Simulation summary

## reaction Ru(cymene)(tmm)* → Ru(CH2C(CH)CH2)(cymene)* + H* on Ru(0001) precovered with 10.1 H per nm², 1.59 nm² cell, cymene: p-cymene, tmm: trimethylenemethane
rev-vdW-DF2 results
remark: this method missed its lab check on clean surfaces' barriers; the search may have missed a lower arrangement of the layer; any barrier to entering the layer is left out
E_TS − E(gas-phase reactant): -1.04 eV

## dissociation of adsorbed N2H4 into adsorbed NH2NH and H on F-precovered Mo(110) (10.7 F atoms per nm²), 1.12 nm² cell
optB88-vdW//rev-vdW-DF2 results
remark: the same calculation in rev-vdW-DF2 missed its lab check on clean surfaces' barriers; the layer has a lower arrangement that the search missed; the layer rearranges into a higher form than its reference, and a lower one may exist; any barrier to entering the layer is left out
E_TS − E(gas-phase reactant): -1.00 eV

## the reaction SiH3N(C(CH3)(NCH3))(CH3)* → SiH2N(C(CH3)(NCH3))(CH3)* + H* on Rh(111)
optB88-vdW//rev-vdW-DF2 results
remark: the same calculation in rev-vdW-DF2 missed its lab check; it probably has a faster way to split; only an estimate, as no saddle converged; a reactant or product has no intact minimum
E_TS − E(gas-phase reactant): -0.65 eV